DFT results

According to HSE06 hybrid DFT, a vacant N site close to the coherent, pseudomorphic Al0.5Ga0.5N/GaN(0001) interface (1.0 Å from interface 1 into the Al0.5Ga0.5N facing the Ga-polar (0001) face of GaN, bonded to 1 Al plus 3 Ga) (remark: one site in one model; a metastable level; this method missed its lab check) has a Fermi level position above the Al0.5Ga0.5N VBM where the stable charge state changes between +2 and +1 of 0.77 eV and an Ec − E(+2/+1), Al0.5Ga0.5N of 3.38 eV. At the ωB97M-V//r2SCAN+rVV10 level, adsorbed GeH2 on alpha-cristobalite SiO2(101), 4.9 single SiOH/nm² (coverage 0.61 × 10¹⁴ cm⁻², molecular state) (remark: the same calculation in r2SCAN+rVV10 missed its lab check; at best metastable, as a reacted form is lower in r2SCAN+rVV10) shows a binding energy to the surface (negative if bound) of -0.83 eV. According to r2SCAN meta-GGA, an O atom (neighbours Ga at 1.89 Å (which has 4 O), Zn at 1.97 Å (4 O), Zn at 2.01 Å (4 O), Zn at 2.04 Å (4 O); 2.21 Å from the defect) at an O vacancy (charge +2; the missing O was bonded to 2 Ga and 1 Zn; nearest metals Ga at 1.7 Å, Zn at 1.9 Å, Ga at 1.9 Å, Zn at 3.3 Å and In at 3.3 Å) in amorphous In-Ga-Zn oxide (In:Ga:Zn = 1:1:2) (remark: such values missed their lab check; a learned potential made the glass; the structure isn't a minimum in HSE06; includes a lasting rearrangement of the glass) has a ¹⁷O QCC (C_Q) of 2.49 MHz and a quadrupolar asymmetry of 0.53. At the r2SCAN+rVV10 level, a C atom (bonded to 3 H and C; 5.5 Å above the adsorbate-free surface's top heavy atom; one of 3 alike) of intact adsorbed Si(OEt)4 on Ru(0001) with one hcp-bound O atom per four top-layer Ru atoms (2×2 periodicity) (0.99 nm⁻² coverage) shows a bonded C–H distance of 1.09 Å and a d(C–C) of 1.51 Å.